Computed values

We ran DFT (PBE) on Si_C (site 1 of 2) in monoclinic Nb2TiC3 (C2/m) (1 in every 15 substituted) and found that its unit cell dimension a is 5.503 Å, its unit-cell parameter b is 9.507 Å, its lattice constant c is 3.172 Å, its avg. dopant–NN distance (6 neighbors) is 2.413 Å and its relative change in volume per atom is 3.380 %.
When rhombohedral Ca2P (R-3m) (with -1% equibiaxial strain applied parallel to (0001)) is calculated with DFT (PBE), the unit cell dimension a is 4.122 Å and the lattice constant c is 20.58 Å.
We ran DFT (PBE) on Sc_Y in orthorhombic YAlO3 (Imma) (1 in every 8 substituted) and found that its unit cell dimension a is 5.242 Å, its unit-cell parameter b is 7.500 Å, its lattice constant c is 5.252 Å, its avg. dopant–NN distance (5 neighbors) is 2.188 Å and its relative change in volume per atom is -0.624 %.
We ran DFT (PBEsol) on Ca substituting for Ba in BaSrBi6 (P4/mmm) (1 in 4) and found that its unit cell dimension a is 4.993 Å, its lattice constant c is 10.10 Å, its avg. dopant–NN distance (12 neighbors) is 3.477 Å and its relative change in volume per atom is -1.060 %.
When AlP (Pa-3) is calculated with r2SCAN meta-GGA, the unit cell dimension a is 6.708 Å.
We ran rev-vdW-DF2 on GeSb2SeTe3 (R3m) and found that its unit cell dimension a is 4.220 Å and its lattice constant c is 40.72 Å.
We ran PBE+D3(BJ) on Ta_Hf in trigonal HfZrSe2Te2 (P3m1) (1 in every 4 substituted) and found that its unit cell dimension a is 3.759 Å, its lattice constant c is 12.70 Å, its avg. dopant–NN distance (6 neighbors) is 2.719 Å and its relative change in volume per atom is -2.011 %.
We ran rev-vdW-DF2 on Al substituting for Ge in Sc2Ge2Te5 (P-3m1) (1 in 8) and found that its unit cell dimension a is 4.155 Å, its lattice constant c is 17.08 Å, its avg. dopant–NN distance (6 neighbors) is 2.923 Å and its relative change in volume per atom is -0.575 %.
When Sn_Sb (next to 2 Se and 4 Te) in a sheet of ScBiSb2Se3Te3 (1 in every 4 substituted) is calculated with DFT (PBE), the unit cell dimension a is 4.147 Å, the unit-cell parameter b is 7.292 Å, the geometric thickness (center to center of the outermost atoms) is 7.250 Å, the avg. dopant–NN distance (6 neighbors) is 3.033 Å and the relative change in area per atom is 0.068 %.
We ran DFT (PBEsol) on orthorhombic YSc3In2N6 (Pmm2) and found that its unit cell dimension a is 3.264 Å, its unit-cell parameter b is 4.619 Å, its lattice constant c is 9.708 Å, its volumetric mass density is 6.097 g/cm3, its average nearest-neighbor distance ⟨d_NN⟩ is 2.258 Å and its mean In–neighbor distance (6 nearest neighbors) is 2.336 Å.
When tetragonal NbCo2 (I4_1/amd) is calculated with DFT (PBE), the unit cell dimension a is 4.757 Å, the lattice constant c is 6.727 Å, the volumetric mass density is 9.196 g/cm3, the average nearest-neighbor distance ⟨d_NN⟩ is 2.515 Å and the mean Nb–neighbor distance (16 nearest neighbors) is 2.820 Å.
When Si_Ga (6-fold site) in alpha-Ga4GeO8 (1 in every 8 substituted) is calculated with DFT (PBE), the unit cell dimension a is 12.32 Å, the unit-cell parameter b is 3.040 Å, the lattice constant c is 9.536 Å, the avg. dopant–NN distance (6 neighbors) is 1.852 Å and the relative change in volume per atom is -0.562 %.
We ran r2SCAN meta-GGA on O_N in willemite-II Si3N4 (3.12% O-doped) and found that its unit cell dimension a is 6.450 Å, its avg. dopant–NN distance (3 neighbors) is 1.820 Å and its relative change in volume per atom is 0.376 %.
When triclinic SiGe3N4O2 (P1) is calculated with DFT (PBEsol), the unit cell dimension a is 5.057 Å, the unit-cell parameter b is 5.431 Å and the lattice constant c is 5.437 Å.
When W_Ta in orthorhombic Ta2S5 (Pmmn) (1 in every 8 substituted) is calculated with DFT (PBEsol) (remark: doubtful), the unit cell dimension a is 4.584 Å, the unit-cell parameter b is 14.27 Å, the lattice constant c is 5.627 Å and the relative change in volume per atom is -1.122 %.
When Zn_Na in rhombohedral NaLaO2 (R-3m) (1 in every 7 substituted) is calculated with DFT (PBEsol), the unit cell dimension a is 3.660 Å, the lattice constant c is 16.37 Å and the relative change in volume per atom is -0.305 %.
When Cl_S in rhombohedral GeSb2STe3 (R3m) (1 in every 4 substituted) is calculated with rev-vdW-DF2, the unit cell dimension a is 4.237 Å, the lattice constant c is 39.57 Å, the avg. dopant–NN distance (6 neighbors) is 3.015 Å and the relative change in volume per atom is 1.536 %.
Experiment gives InSb (F-43m) a = 6.48 Å (cubic) and a density of 5.775 g/cm³ (cubic, 300 K). When zinc-blende InSb (F-43m) is calculated with DFT-LDA, the unit cell dimension a is 6.426 Å, the volumetric mass density is 5.921 g/cm3, the average nearest-neighbor distance ⟨d_NN⟩ is 2.783 Å and the mean In–neighbor distance (4 nearest neighbors) is 2.783 Å.
When As substituting for S in Janus SnSSe (P3m1) (1 in 9) is calculated with PBE+D3(BJ), the unit cell dimension a is 3.793 Å, the lattice constant c is 5.660 Å, the avg. dopant–NN distance (3 neighbors) is 2.731 Å and the relative change in volume per atom is -2.127 %.
When Cd_Ga (site 4 of 6) in monoclinic Ga6AsSb5 (Cm) (1 in every 18 substituted) is calculated with DFT (PBEsol), the unit cell dimension a is 14.16 Å, the unit-cell parameter b is 4.273 Å, the lattice constant c is 12.15 Å, the avg. dopant–NN distance (4 neighbors) is 2.731 Å and the relative change in volume per atom is 0.543 %.
We ran PBE+D3(BJ) on Si_In (next to 1 Ga and 3 Te) in trigonal In3GaTe2Se2 (P3m1) (16.7% Si-doped) and found that its unit cell dimension a is 4.100 Å, its lattice constant c is 16.58 Å, its avg. dopant–NN distance (4 neighbors) is 2.576 Å and its relative change in volume per atom is -2.572 %.
We ran DFT (PBEsol) on monoclinic Pt2GeSi (P2_1/m) and found that its unit cell dimension a is 5.651 Å, its unit-cell parameter b is 3.650 Å and its lattice constant c is 6.032 Å.
We ran DFT (PBE) on orthorhombic Na3ZrF8 (Cmcm) and found that its unit cell dimension a is 7.552 Å, its unit-cell parameter b is 14.48 Å and its lattice constant c is 7.122 Å.
We ran DFT (PBE) on trigonal RhCo2 (P-3m1) and found that its unit cell dimension a is 2.606 Å, its lattice constant c is 6.245 Å, its volumetric mass density is 9.980 g/cm3, its average nearest-neighbor distance ⟨d_NN⟩ is 2.507 Å and its minimum interatomic distance is 2.458 Å.